DFT results

formula & space group & functional & remark & highest optical phonon frequency at Γ [cm-1] \\
\hline
ordered Al$_{0.5}$Ga$_{0.5}$N & #156 & DFT (PBEsol) & without LO-TO splitting & 700 \\